DFT results

1. glassy InGaZnO4, O atom (bonded to 1 In, 2 Ga and 1 Zn; 3.65 Å from the defect) at an O vacancy holding two H (charge +2; as one H on metal and a hydroxyl; the missing O was bonded to 1 Ga and 3 Zn; nearest metals Zn at 1.8 Å, Zn at 1.9 Å, Zn at 2.7 Å, Ga at 3.1 Å and In at 3.4 Å): DFT-r2SCAN (remark: not checked against measurements; a learned potential made the glass; without the cell's charged background, about 0.2 eV higher per unit of positive charge; with the core hole its sign may differ) ΔEB(O 1s, initial state) with respect to the pristine-film O average 0.51 eV, O 1s binding energy shift in the initial-state approximation, relative to the same atom without the defect 0.09 eV